formula & symmetry & case & theory & remark & result \\
\hline
La3Pt8Zn & Cm & neutral Pt-on-La antisite defect (next to 1 La, 12 Pt and 3 Zn), 36-atom cell & r2SCAN & - & average DOS within approximately ±0.4 eV of the Fermi level 0.465 states/eV per atom \\
BaPt4Pd8 & C2/m & neutral Pt-on-Pd antisite defect (14-fold site), 26-atom cell & rMS-RPBEl & - & average DOS within approximately ±0.4 eV of the Fermi level 1.196 states/eV per atom \\
Zr2Pd4ZnAl & P-3m1 & neutral Zn vacancy, 72-atom cell & PBEsol & - & average DOS within approximately ±0.4 eV of the Fermi level 0.570 states/eV per atom \\
D024 TiPd3 & P6_3/mmc & As substitutional on Ti (site 2 of 2), 25% As & LAK & - & average DOS within approximately ±0.4 eV of the Fermi level 0.510 states/eV per atom \\
Zr6CN & P-31c & neutral N interstitial, 32-atom cell & r2SCAN-L & - & average DOS within approximately ±0.4 eV of the Fermi level 0.865 states/eV per atom \\
BaMgPt2Ga2 & C2/m & - & PBEsol & - & average DOS within approximately ±0.4 eV of the Fermi level 0.452 states/eV per atom \\
SrCa3Au4 & P4/mmm & neutral Ca vacancy (site 1 of 3), 32-atom cell & r2SCAN & - & average DOS within approximately ±0.4 eV of the Fermi level 0.595 states/eV per atom \\
WAl12 & Im-3 & Ir substituting for W, 1 in 4 & PBEsol & doubtful & average DOS within approximately ±0.4 eV of the Fermi level 0.297 states/eV per atom \\
B20 NiSi & - & In substitutional on Si, 1 in 16 & optB88-vdW & doubtful: the average over energy may be far from the value at the Fermi level itself, and can even change the other way & average DOS within approximately ±0.4 eV of the Fermi level 0.351 states/eV per atom \\
Zr2SeS & Imma & - & GFN1-xTB (tight binding) & doubtful: it relaxed to a cell whose proportions differ from the given one's by over 8% & average DOS within approximately ±0.4 eV of the Fermi level 3.508 states/eV per atom \\
PtBi2 & P-3m1 & neutral Pt vacancy, 27-atom cell & PBEsol & - & average DOS within approximately ±0.4 eV of the Fermi level 0.566 states/eV per atom \\
Zr3Rh2AuAl3 & P-62m & neutral Al vacancy, 27-atom cell & r2SCAN+SOC & - & average DOS within approximately ±0.4 eV of the Fermi level 0.429 states/eV per atom \\
Ti2TaNbC4 & I4/mmm & Si substitutional on C (next to 2 Nb, 2 Ta and 2 Ti), 1 in 16 & r2SCAN+rVV10+SOC & - & average DOS within approximately ±0.4 eV of the Fermi level 0.298 states/eV per atom \\
RaMnN3 & Cmcm & neutral Mn vacancy, 30-atom cell & r2SCAN & - & average DOS within approximately ±0.4 eV of the Fermi level 0.351 states/eV per atom \\
Fe9Co2Pt & P4/mmm & neutral Co vacancy, 24-atom cell & SCAN+rVV10 & - & average DOS within approximately ±0.4 eV of the Fermi level 0.556 states/eV per atom; spin polarisation near the Fermi level -49.51 %; net magnetic moment of the simulation cell (spin only) 56.29 Bohr magnetons; maximum local spin moment 2.979 Bohr magnetons \\
Ni4AuIn & F-43m & neutral In vacancy, 24-atom cell & HSE06 & not the ground state; doubtful & average DOS within approximately ±0.4 eV of the Fermi level 0.646 states/eV per atom \\
LaCuO3 & R-3c & As substitutional on Cu, 25% As & HSE06 & - & average DOS within approximately ±0.4 eV of the Fermi level 0.182 states/eV per atom \\
ZrV3Mo2N6 & P3m1 & Cr substitutional on Mo (site 1 of 2), 25% Cr & mBEEF & - & average DOS within approximately ±0.4 eV of the Fermi level 0.542 states/eV per atom \\
MgPt7 & Fm-3m & - & LAK & - & average DOS within approximately ±0.4 eV of the Fermi level 1.031 states/eV per atom \\
Ta2MoZn2 & P4/mbm & - & r2SCAN & - & average DOS within approximately ±0.4 eV of the Fermi level 0.577 states/eV per atom \\
Pt3Ag2 & R-3m & - & optB88-vdW & - & average DOS within approximately ±0.4 eV of the Fermi level 0.817 states/eV per atom \\
Nb6CN5 & P-6m2 & - & HSE06 & - & average DOS within approximately ±0.4 eV of the Fermi level 0.223 states/eV per atom \\
Ag2V3S6Te & P-62m & N substituting for S (4-fold site), 5.56% N & r2SCAN & - & average DOS within approximately ±0.4 eV of the Fermi level 0.406 states/eV per atom \\
Ti8PdSi2Sb4 & C2 & neutral Ar interstitial, 30-atom cell & HSE06 & - & average DOS within approximately ±0.4 eV of the Fermi level 0.535 states/eV per atom \\
Y4P4Te3Se & Cm & - & PBEsol & - & average DOS within approximately ±0.4 eV of the Fermi level 0.260 states/eV per atom; energy of mixing ΔE_mix (reference states: YPSe and YPTe, both in space group P21/m) 21.05 meV atom⁻¹ \\
FeCo2 & R3m & neutral Fe vacancy (6-fold site), 24-atom cell & GAM & - & average DOS within approximately ±0.4 eV of the Fermi level 0.958 states/eV per atom; spin polarisation near the Fermi level -73.72 %; net magnetic moment of the simulation cell (spin only) 47.77 Bohr magnetons; maximum local spin moment 3.004 Bohr magnetons \\
Rh3IrGe4 & Pm & neutral Ge vacancy (site 3 of 4), 32-atom cell & HSE06 & - & average DOS within approximately ±0.4 eV of the Fermi level 0.370 states/eV per atom \\
pyrite-type PdF2 & - & Al substitutional on Pd, 1 in 8 & optB88-vdW & - & average DOS within approximately ±0.4 eV of the Fermi level 0.794 states/eV per atom \\
AuAg4Sn & Pm & - & PBEsol & - & average DOS within approximately ±0.4 eV of the Fermi level 0.266 states/eV per atom \\
L10 NiPt & P4/mmm & Mo substitutional on Ni, 1 in 16 & r2SCAN & - & average DOS within approximately ±0.4 eV of the Fermi level 1.014 states/eV per atom; spin polarisation near the Fermi level -57.77 %; net magnetic moment of the simulation cell (spin only) 17.88 Bohr magnetons; maximum local spin moment 1.019 Bohr magnetons \\
BaLaTi2O6 & P4/mmm & Y substitutional on Ba, 1 in 4 & r2SCAN+SOC & - & average DOS within approximately ±0.4 eV of the Fermi level 0.321 states/eV per atom \\
ZnNi2Se4 & I4_1/amd & neutral native Zn interstitial, 28-atom cell & r2SCAN+rVV10 & doubtful: a label or description may not fit the structure that was computed & average DOS within approximately ±0.4 eV of the Fermi level 0.593 states/eV per atom \\